First-principles data

compound; space group; method; net magnetic moment μ [μB/atom]
CsKTeSe₂; Cmc2₁; r2SCAN; 0.00
KZn₄SnAs₂; R3̄m; PBEsol; 0.00
UOI4; I4/m; r2SCAN+D4; 0.00
Cs₂I₃(HF₂); C2/m; rev-vdW-DF2; 0.00